First-principles data

crystal; space group; case; method; remark; result
free pair of neutral nitrogen and silicon atoms; -; lowest electronic state found, classical scattering, repulsive part of the potential, vs. center-of-mass energy; scalar-relativistic CCSD(T); not checked against measurements; "momentum transfer cross-section σmt at a collision energy of 100 eV 1.97 Å²; momentum transfer cross-section σmt at a collision energy of 300 eV 0.982 Å²; momentum transfer cross-section σmt at a collision energy of 1000 eV 0.410 Å²"
As1 Ga1; F-43m, no. 216; substitutional Ge on the As site at the (111) extrinsic stacking fault, charge state -1, relative to its bulk site on the lower-energy side of the polar fault; HSE06 on r2SCAN geometries (VASP); "not checked against measurements; uncertain by about 0.005 eV from the potential step across the fault"; "relative energy of the site with local cubic stacking 1.2 Å from the fault midplane on the cation-face side 0.010 eV; site energy at 2.0 Å from the fault center toward the anion face (hexagonal stacking) 0.014 eV; relative defect energy ΔE at a cubic (k) site 5.3 Å from the fault mid-plane towards the anion-polar face 0.006 eV"
tetragonal (P42/nmc) ZrO2 doped with 6.25 at.% Si (cation basis); -; on a (111) polar-phase template at -3% epitaxial strain, in its own energetically favored orientation, one Zr30Si2O64 quasirandom configuration; LDA; "not checked against measurements; the tetragonal cell is distorted, and is tetragonal only on average"; average ion-clamped dielectric constant ε∞ 5.38
one Fe atom on free-standing monolayer 1H-TaS2 with O in place of one S of the upper face; -; at its deepest site; rev-vdW-DF2; -; "signed height from the midplane of the layer, positive above -1.47 Å; Bader effective charge of Fe, positive for electron loss 0.28 e; Fe magnetic moment (Hirshfeld) 0.00 μ_B; net magnetic moment (spin) 0 μ_B; closest Fe–S distance 2.15 Å; closest Fe–Ta distance 2.16 Å"
interstitial O in amorphous Ga-Zn oxide (Ga:Zn = 1:2); -; at a site where it rests at charge 0 as a peroxide ion, with O bonded to Zn at 1.97 Å, Zn at 2.04 Å, Zn at 2.20 Å, and O bonded to Zn at 2.01 Å, Ga at 2.20 Å, Zn at 2.50 Å, Fermi level at the conduction band minimum, against ½O2; DD-PBE0; "a learned potential made the glass; not checked against measurements, and a related check on crystals missed; a single hole may be bound too weakly; one site in one model"; defect formation energy, q = -1 -0.77 eV
(10-10) 180° domain wall in wurtzite Al0.833Y0.083B0.083N; -; IDB*-type inversion domain wall (zigzag), one random occupation of a 216-site cell; r2SCAN on r2SCAN+rVV10 geometries; "not checked against measurements; the walls aren't all flat"; "EDW 215 mJ/m²; mean areal energy barrier for flat-wall motion over one step 547 mJ/m²"
amorphous Al2O3 with 7.2 OH/nm²; -; "reaction O-H* + MoCl5 → O-MoCl4* + HCl at a full inhibitor layer of bis(dimethylamino)dimethylsilane (bound by SiMe2(NMe2)2 + H* → SiC4H12N* + C2H7N; 1.8 per nm²), less one molecule per cell,, surface cell area 1.11 nm², p = 10 Pa"; transition-state theory on optB88-vdW//r2SCAN+rVV10; "not checked against measurements; one patch of a glass that a learned potential made; the slab has a lower form; with estimated vibrations"; "log10(net TOF / s⁻¹) at 250 °C, without competing reactions 4.1; log10(net TOF / s⁻¹) at 400 °C, without competing reactions 4.1; log10(net TOF / s⁻¹) at 550 °C, without competing reactions 4.0"
pristine Ru(0001); -; "reaction RuCpEt(CO)2 → C9H9O2Ru* + H* (by C-H scission; RuCpEt(CO)2 = dicarbonyl(cyclopentadienyl)(ethyl)ruthenium), simulation cell cross-section 1.01 nm²"; r2SCAN+rVV10; -; "dTS(C–H) of the bond cleaved in the reaction 1.43 Å; lower bound on the imaginary frequency of the transition state 743 1/cm; zero-point correction to the TS energy referenced to the separated reactants -0.22 eV"
reaction of the F⁻ anion with GeH(OH)2–SiH3 (model compound for SiGe) that cleaves the Ge–Si linkage in water; -; extra explicit waters: 3, etchant: 1 M, mechanism: associative; DLPNO-CCSD(T)/CBS//B3LYP-D4 plus ωB97M-V/SMD solvation; this method missed its lab check; "ΔG of the reactant complex vs. separated reactants (25 °C) 27.1 kJ mol⁻¹; G(TS1) − G(separated reactants) for Ge–F formation at 25 °C 51.3 kJ mol⁻¹; ΔG(INT1, adduct) at 25 °C relative to separated reactants 43.1 kJ mol⁻¹; Gibbs energy at 25 °C of the second transition state, where the germanium–silicon bond breaks, referenced to infinitely separated reactants 143.1 kJ mol⁻¹; free energy of intermediate 2, with the bond cleaved and a new group on the centre, relative to the isolated reactants at 25 °C 133.3 kJ mol⁻¹; G(TS3, H transfer) − G(isolated reactants) at 25 °C 138.1 kJ mol⁻¹"
WI4/W(110); -; -; optB88-vdW//rev-vdW-DF2; "the same calculation in rev-vdW-DF2 missed its lab check; some starts fell apart, so it may be short-lived"; "Ead (negative = bound) -6.91 eV; formation energy relative to W(s), HI(g) and H2(g) -7.41 eV"
pristine monoclinic HfO2(-111) slab after swapping 10.7 O atoms per nm² for 2 F atoms each; -; removal of one surface atom as HfF4(g), 1.31 nm^2 surface supercell; r2SCAN+rVV10; "not checked against measurements; a rebuilt layer, which a real surface needn't reach; an upper bound"; lowest-energy removal cost among the sites examined, any ligands taken off the surface 3.48 eV
the gas-phase dissociation GaCl(PH3) → GaCl + PH3; -; -; B2GP-PLYP-D3(BJ)//ωB97X-D3(BJ); not checked against measurements; dissociation energy at 0 K 0.17 eV
clean 2×1 surface of pseudomorphic Si0.75Ge0.25(001) with the Si in-plane lattice parameter (in-plane strain −1.0%); -; reaction BH3(g) → BH2* + H* (dissociative adsorption) at the two atoms of one dimer (bare Si and bare Si), periodic surface cell, 2.36 nm²; r2SCAN+rVV10; one random arrangement of the alloy; "ZPE contribution to the surface reaction barrier Ea, referenced to the adsorbed reactant -0.05 eV; zero-point vibrational energy (ZPVE) correction to the TS energy, relative to the separated reactants 0.06 eV; zero-point vibrational contribution to ΔE_ads in the pre-reaction state 0.10 eV; change in the product's energy relative to the separated reactants on including ZPE 0.07 eV"
B substituting for Si at the coincidence interface of C54 TiSi2(001) with Ta-terminated WC-type TaN(0001); -; substituting for Si 0.6 Å from the interface plane, one solute atom per 1.38 nm², matched at 7:19 surface cells, rotated by 4.2°, TaN strained by -1.2% and -1.8%, with a the shortest axis and c the longest; r²SCAN; "not checked against measurements; an idealized interface, with no sites tried inside the TaN; the host has moments that may be an artifact"; energy of the segregated solute minus that of the solute on a substitutional site in bulk TiSi2 -1.24 eV
SiBCN (amorphous, 8 at% H, model formula Si28B24N54C8H10); -; one He atom, lowest-energy site in one cell, centered 3.25 Å from the nearest atom of the pristine glass, shortest contact He–N 3.25 Å; r2SCAN+rVV10; "not checked against measurements; the glass is a bond-switching model"; "ΔE_sol (free gas → dissolved state, negative if exothermic) -0.04 eV; zero-point energy correction to the solution energy 0.02 eV"
gas-phase reaction SiH3OCH(CH2N(CH3)2)(CH3) → CH3N(CH3)CH2C(CH3)O + SiH4; -; -; ωB97M-V//PBE0-D3(BJ); this method missed its lab check on main-group barriers; Eyring activation enthalpy at 298 K (single step) 253.9 kJ mol⁻¹
(110) surface of RuAl with 1.0 terrace Br per nm²; -; etch step *AlBr + *Br → AlBr2(g) (the Al is an adatom, and takes Br from the terrace), 1.00 nm^2 surface supercell; r2SCAN+rVV10; "its electronic state is in doubt; r2SCAN+rVV10's magnetism here may be an artefact"; "atomic charge of the reacting Al atom at the transition state from Bader analysis 1.93 e; atomic charge of the reacting Br atom at the transition state from Bader analysis -0.76 e"
bare silicon (001) wafer surface, 2×1 reconstructed; -; "reaction SiH2(g) → SiH2* (addition to dangling bonds; the Si atom bridges the two sites) at the two atoms of one dimer (bare Si and bare Si), periodic surface cell, 2.36 nm²"; HSE06-D3(BJ)//r2SCAN+rVV10; "not checked against measurements; a structure isn't fully relaxed"; E(product) − E(separated reactants) -3.66 eV
gas-phase reaction WO(NMe2)4 → W(O)H(NMe2)3 + MeN=CH2; -; -; CCSD(T)//PBE0-D3(BJ); not checked against measurements; reaction enthalpy change, ΔH_rxn (298 K) 124.0 kJ mol⁻¹
Ta(NMe2)5 adsorbed on bare InP(110); -; undissociated, 0.68 molecules/nm²; r2SCAN+rVV10; -; "shortest bond from adsorbate Ta to surface P 2.87 Å; shortest bond from adsorbate N to surface In 2.25 Å; maximum adsorption-induced Ta–N bond length change 0.336 Å; maximum adsorption-induced C–N bond length change 0.030 Å; maximum adsorption-induced C–H bond length change 0.018 Å"
4H-SiC; -; Br dopant on a C site (Br(C)), 4H polytype, C(h) site, q = +3, no phonon-carrier scattering, directionally averaged; HSE06 (partly with r2SCAN force constants) + T-matrix and Boltzmann transport; "the same calculation in r2SCAN missed its lab check on dopants that give free carriers; the defect's scattering is probably a little low; from a small supercell, whose images affect the defect strongly"; "lattice heat conductivity for 1 × 10¹⁷ defects per cubic centimetre at room temperature 467 W/m·K; phonon thermal conductivity at room temperature and a defect density of 1 × 10¹⁸ cm⁻³ 438 W/m·K; lattice thermal conductivity at room temperature for a defect concentration of 1 × 10¹⁹ cm⁻³ 333 W/m·K; phonon thermal conductivity at room temperature and a defect density of 1 × 10²⁰ cm⁻³ 173 W/m·K"
(001)-oriented SrMoO3/P4mm-BaTiO3/SrMoO3 heterostructure with MoO2-terminated electrodes under short-circuit boundary conditions; -; 17 cation planes thick, ending in BaO, cubic perovskite SrMoO3 strained to fit the film, abrupt single-domain model, at the interface that the polarization points toward; r2SCAN+rVV10; not checked against measurements; "interplanar distance from the film's interfacial cation layer to the nearest electrode plane 2.09 Å; rumpling of the electrode's first atomic plane 0.03 Å; Q_Bader/A of the electrode's nearer half -0.82 e/nm²; average atoms-in-molecules (AIM) charge q(O) of the film's outermost oxygen -1.25 e; furthest extent of the film's oxygen beyond its last cation layer towards the electrode 0.01 Å"
the gas-phase dissociative ionization e⁻ + SnMe3(vinyl) → SnMe2(vinyl)⁺ + CH3 + 2 e⁻; -; -; B2GP-PLYP-D3(BJ)//ωB97X-D3(BJ); not checked against measurements; thermodynamic threshold energy at 0 K 9.13 eV
free pair of neutral ruthenium and tellurium atoms; -; lowest-lying state found, measured from the free-atom dissociation limit; scalar-relativistic MP2; not checked against measurements; "interaction potential at an internuclear distance of 1 Å 260.7 eV; interaction potential at an internuclear distance of 1.1 Å 170.1 eV; interaction potential at an internuclear distance of 1.2 Å 109.9 eV; interaction potential at an internuclear distance of 1.3 Å 70.26 eV; interaction potential at an internuclear distance of 1.4 Å 43.80 eV; interaction potential at an internuclear distance of 1.5 Å 26.32 eV"
amorphous SiO2 with an OH coverage of 4.1 nm⁻²; -; etch step (*O)3SiF + HCl(g) → (*O)2SiClF + *OH (HCl breaking the Si-O back bond), bonded neighbors of one Si in the initial state: F (1.58 Å), O (1.60 Å), O (1.61 Å), O (1.63 Å), lateral cell area 1.45 nm²; RPBE//r2SCAN+rVV10; "not checked against measurements; one patch of a glass that a learned potential made; one site of one small amorphous model; the reference surface relaxed to a lower form; the surface is metastable, as it has a lower form"; "adsorption energy before reaction (negative if bound) 0.00 eV; energy of the product relative to the separated reactants -0.63 eV"
amorphous InGaZnO4 with a low mass density of 5.24 g cm⁻³; -; "O atom (neighbours Ga at 1.83 Å (which has 4 O), In at 2.18 Å (5 O), In at 2.19 Å (5 O); 2.42 Å from the defect) at interstitial H (charge 0; as H on metal; nearest metals In at 2.3 Å, Ga at 3.1 Å, In at 3.1 Å, Zn at 3.2 Å and In at 3.2 Å)"; LAK on r2SCAN geometries; "a learned potential made the glass; this form is never the stable one in HSE06"; "¹⁷O isotropic hyperfine coupling constant -29.3 MHz; principal ¹⁷O hyperfine coupling constant of smallest magnitude -12.7 MHz; principal ¹⁷O hyperfine coupling constant of intermediate magnitude -12.8 MHz; ¹⁷O hyperfine principal value (largest in magnitude) -62.3 MHz"
amorphous In-Zn-O with In:Zn = 1:3; -; "Zn atom (bonded to 4 O; 3.62 Å from the defect) at interstitial H (charge +1; as a hydroxyl; nearest metals Zn at 2.5 Å, Zn at 2.5 Å, Zn at 2.6 Å, Zn at 2.6 Å and Zn at 2.6 Å)"; LAK on r2SCAN geometries; "such values missed their lab check; a learned potential made the glass; includes a lasting rearrangement of the glass"; ⁶⁷Zn quadrupolar coupling constant C_Q -11.3 MHz
Co1 Si2; Fm-3m, no. 225; isolated 0.71 nm thick (100) slab, 5 atomic layers thick, Si-terminated top and bottom, top side covered with 7.1 ordered O adatoms per nm², current in the [011] direction at 300 K; r²SCAN; not checked against measurements; "ballistic-limit G/W 6.08 G₀/nm; ballistic electrical conductance divided by cross-section area 0.665 ×10¹⁵ S/m²; ballistic conductance per unit area normalised by its bulk value 0.832; conductivity relative to bulk at the same constant relaxation time 0.523; ballistic conductance relative to the clean film along the same crystal direction 0.848"
bond cleavage in MoNF5* yielding MoNF4* and F* on the Mo/N-terminated (001) facet of β-phase Mo2N; -; -; rev-vdW-DF2; this method puts whole depositions too far uphill; reaction energy relative to isolated adsorbed species, without coadsorbate interactions -1.41 eV
gaseous BMe2Cl; -; name: chlorodimethylborane; PBE0-D3(BJ)//ωB97X-D3(BJ); -; "IE_v 10.49 eV; IE_ad 10.08 eV"
a single Cu adatom on Ta(110) with Pt in a quarter of its top layer; -; -; r2SCAN+rVV10; "not checked against measurements; the added element's arrangement is assumed"; hopping barrier along the easiest diffusion direction 0.492 eV
isolated slab with 7 metal-atom layers built from bulk P42/nmc Hf0.5Zr0.5O2 in the (100) orientation; -; Miller indices referred to a 3.6 × 3.6 × 5.2 Å cell, alternating Hf and Zr planes, clean surface; r2SCAN+rVV10; "not checked against measurements; the film left that phase as it relaxed, and what it became depends on the search"; "excess stress per surface in the direction of the 5.18 Å cell edge (positive values tensile) -2.21 N/m; half the slab's total excess 2D stress perpendicular to the 5.18 Å lattice vector (tensile positive) 7.46 N/m; excess shear stress per face along the 5.18 Å cell edge (absolute value) 0.03 N/m"